DFT results

Q: What does HSE06 give for Mg$_2$Ti$_3$B$_2$O$_4$ (space group R-3m)?
A: The mass density is 4.52 g/cm3.

Q: What does r²SCAN+rVV10 give for ordered Hg$_{0.8}$Cd$_{0.2}$Se (space group I-4m2)?
A: The mass density is 7.53 g/cm3, the formation energy ΔE$_{cp}$ relative to the most competing phases is 21 meV atom⁻¹, the cohesion energy is 2.11 eV per atom and the DOS at the Fermi level is 0.00 per eV per atom.

Q: What does r²SCAN+D4 give for Li$_6$NBr$_3$ (space group Fm-3m)?
A: The mass density is 2.76 g/cm3 and the formation energy ΔE$_{cp}$ relative to the most competing phases is 59 meV atom⁻¹.

Measurements on BPO4 (tetragonal, I-4) find a density of 2.807 g/cm³ (X-ray density, hydrothermally grown).
Q: What does r²SCAN+rVV10 give for BPO$_4$ (space group P2$_1$/c)?
A: The mass density is 2.21 g/cm3 and the cohesion energy is 6.01 eV per atom.

Q: What does r2SCAN give for HfZrN$_2$Se (space group P-3m1)?
A: The mass density is 8.27 g/cm3, the formation energy ΔE$_{cp}$ relative to the most competing phases is 1 meV atom⁻¹ and the cohesion energy is 6.72 eV per atom.

Q: What does r²SCAN+D4 give for La$_2$ZnO$_2$I$_4$ (space group P-4m2)?
A: The mass density is 5.41 g/cm3 and the formation energy ΔE$_{cp}$ relative to the most competing phases is 3 meV atom⁻¹.

Task: estimate the r2SCAN result for LiSrAlH$_6$ (space group F-43m).
Answer: mass density 2.13 g/cm3, formation energy ΔE$_{cp}$ relative to the most competing phases 27 meV atom⁻¹ and cohesion energy 2.73 eV per atom

Q: What does r²SCAN+rVV10 give for Ba2YPaO6 (space group R-3)?
A: The mass density is 6.92 g/cm3 and the cohesion energy is 6.97 eV per atom.

Q: What does r²SCAN+rVV10 give for KSnAs (space group P6$_3$mc)?
A: The mass density is 4.11 g/cm3, the formation energy ΔE$_{cp}$ relative to the most competing phases is 24 meV atom⁻¹ and the cohesion energy is 2.96 eV per atom.

Q: What does r2SCAN give for CsBa2Nb3O10 (space group P4/mmm)?
A: The mass density is 5.63 g/cm3 and the cohesion energy is 6.33 eV per atom.

Q: What does r2SCAN give for BaMgPt$_2$ (space group I4/mcm)?
A: The mass density is 9.95 g/cm3, the cohesion energy is 4.25 eV per atom and the DOS at the Fermi level is 0.051 per eV per atom.

Q: What does r2SCAN give for Au$_3$Pb$_2$Bi (space group P3m1)?
A: The mass density is 12.82 g/cm3, the cohesion energy is 3.08 eV per atom and the DOS at the Fermi level is 0.37 per eV per atom.

Q: What does r2SCAN give for BaSr$_3$H$_4$I$_4$ (space group P4mm)?
A: The mass density is 4.56 g/cm3, the formation energy ΔE$_{cp}$ relative to the most competing phases is 13 meV atom⁻¹ and the cohesion energy is 3.19 eV per atom.

Task: estimate the r²SCAN+rVV10 result for CdIr$_2$Te$_4$ (space group Fd-3m).
Answer: mass density 9.02 g/cm3, formation energy ΔE$_{cp}$ relative to the most competing phases 42 meV atom⁻¹ and cohesion energy 4.12 eV per atom

Task: estimate the r2SCAN result for YAlGe (space group P6$_3$/mmc).
Answer: mass density 5.02 g/cm3, formation energy ΔE$_{cp}$ relative to the most competing phases 79 meV atom⁻¹, cohesion energy 4.51 eV per atom and DOS at the Fermi level 0.23 per eV per atom

Task: estimate the r2SCAN result for RbTeO$_2$F (space group Cm).
Answer: mass density 4.44 g/cm3, formation energy ΔE$_{cp}$ relative to the most competing phases 93 meV atom⁻¹ and cohesion energy 3.64 eV per atom

Task: estimate the r2SCAN result for AgP$_8$I (space group P-1).
Answer: mass density 2.81 g/cm3, formation energy ΔE$_{cp}$ relative to the most competing phases 26 meV atom⁻¹ and cohesion energy 3.17 eV per atom

Q: What does r²SCAN+rVV10 give for Ta$_4$O$_5$ (space group Cmmm)?
A: The mass density is 12.24 g/cm3, the formation energy ΔE$_{cp}$ relative to the most competing phases is 55 meV atom⁻¹, the cohesion energy is 7.72 eV per atom and the DOS at the Fermi level is 0.22 per eV per atom.

Q: What does r2SCAN give for SrPtGe (space group Pnma)?
A: The mass density is 9.12 g/cm3, the formation energy ΔE$_{cp}$ relative to the most competing phases is 142 meV atom⁻¹, the cohesion energy is 4.64 eV per atom and the DOS at the Fermi level is 0.49 per eV per atom.

Q: What does rev-vdW-DF2 give for GaBS$_2$ (space group P3m1)?
A: The mass density is 3.46 g/cm3.

Experimentally, LiBO2 (P21/c) has a density of 2.18 g/cm³.
Q: What does r2SCAN give for monoclinic LiBO$_2$?
A: The mass density is 2.24 g/cm3, the formation energy ΔE$_{cp}$ relative to the most competing phases is 16 meV atom⁻¹ and the cohesion energy is 5.91 eV per atom.

Q: What does r2SCAN give for Cs$_2$Pb$_2$Si$_3$O$_9$ (space group R3)?
A: The mass density is 4.68 g/cm3, the formation energy ΔE$_{cp}$ relative to the most competing phases is 70 meV atom⁻¹ and the cohesion energy is 5.30 eV per atom.

Q: What does r²SCAN+rVV10 give for KF$_2$ (space group C2/m)?
A: The mass density is 2.74 g/cm3 and the cohesion energy is 2.93 eV per atom.

Q: What does r²SCAN+rVV10 give for Li$_2$Hg$_2$Te$_3$ (space group I-4m2)?
A: The mass density is 6.38 g/cm3, the formation energy ΔE$_{cp}$ relative to the most competing phases is 66 meV atom⁻¹ and the cohesion energy is 2.28 eV per atom.

Task: estimate the r2SCAN result for V$_2$FeBe$_3$ (space group P6$_3$/mmc).
Answer: mass density 4.91 g/cm3, cohesion energy 4.38 eV per atom and DOS at the Fermi level 0.39 per eV per atom

Q: What does PBE give for LiCu$_2$Be$_3$ (space group P6/mmm)?
A: The mass density is 4.05 g/cm3, the formation energy ΔE$_{cp}$ relative to the most competing phases is 116 meV atom⁻¹, the cohesion energy is 3.31 eV per atom and the DOS at the Fermi level is 0.38 per eV per atom.

Q: What does r2SCAN give for Ra$_2$Au$_3$Ge$_5$ (space group Ibam)?
A: The mass density is 9.86 g/cm3, the formation energy ΔE$_{cp}$ relative to the most competing phases is 44 meV atom⁻¹, the cohesion energy is 3.68 eV per atom and the DOS at the Fermi level is 0.32 per eV per atom.

Measurements on ScPO4 (tetragonal, I41/amd) find a density of 3.7 g/cm³.
Task: estimate the r2SCAN result for ScPO4 (space group Cmcm).
Answer: mass density 3.64 g/cm3, formation energy ΔE$_{cp}$ relative to the most competing phases 64 meV atom⁻¹ and cohesion energy 6.21 eV per atom

Q: What does r²SCAN+D4 give for (HF)$_4$(ClF) (space group Cm)?
A: The mass density is 1.39 g/cm3.

Task: estimate the PBEsol result for CaPb4Er4S11 (space group C2/m).
Answer: mass density 6.58 g/cm3

Task: estimate the r2SCAN result for Sc2TcIn (space group Fm-3m).
Answer: mass density 6.54 g/cm3, formation energy ΔE$_{cp}$ relative to the most competing phases 79 meV atom⁻¹, cohesion energy 4.55 eV per atom and DOS at the Fermi level 0.47 per eV per atom

Q: What does r²SCAN+rVV10 give for Cd$_5$Te$_4$Cl$_2$ (space group C2/c)?
A: The mass density is 5.44 g/cm3 and the cohesion energy is 2.50 eV per atom.